Crystal & System & Theory & Remark & Result \\
\hline
otherwise Cl-terminated Ge(001)-(2×1) & reaction SiH2Cl2(g) → SiH2Cl* + Cl* (dissociative adsorption) at the two atoms of one dimer (bare Ge and bare Ge), 2.56 nm² cell & transition-state theory on HSE06-D3(BJ)//r²SCAN+rVV10 & r2SCAN+rVV10 missed its lab check on barriers & log10 of the rate of crossing the barrier in s⁻¹ (from the gas at 1 Torr, per free site, 300 °C) 2.1; log10 of the rate of crossing the barrier in s⁻¹ (from the gas at 1 Torr, per free site, 400 °C) 1.9; log10 of the rate of crossing the barrier in s⁻¹ (from the gas at 1 Torr, per free site, 500 °C) 1.8; log10 of the rate constant of crossing the barrier in s⁻¹ (from the adsorbed state, 300 °C) 6.5; log10 of the rate constant of crossing the barrier in s⁻¹ (from the adsorbed state, 400 °C) 7.4; log10 of the rate constant of crossing the barrier in s⁻¹ (from the adsorbed state, 500 °C) 8.0 \\
Si$_{0.5}$Ge$_{0.5}$(100)(2×1) with one Cl per dimer atom & etch step (*Si)2GeCl2 + Cl2(g) → (*Si)GeCl3 + *SiCl (Cl2 breaking the Ge-Si back bond; once the site has reacted with 1 Cl2), at a site where one Ge atom starts bonded to Cl at 2.14, Cl at 2.24, Si at 2.37, Si at 2.46 Å, 1.22 nm² cell & transition-state theory on RPBE//r²SCAN+rVV10 & r2SCAN+rVV10 missed its lab check on barriers; a lower path may exist; includes the strain of a crowded layer; one random arrangement of the alloy & log10 of the rate of crossing the barrier in s⁻¹ (from the gas at 1 Torr, per free site, 25 °C) -19.5; log10 of the rate of crossing the barrier in s⁻¹ (from the gas at 1 Torr, per free site, 250 °C) -10.2; log10 of the rate of crossing the barrier in s⁻¹ (from the gas at 1 Torr, per free site, 600 °C) -5.1 \\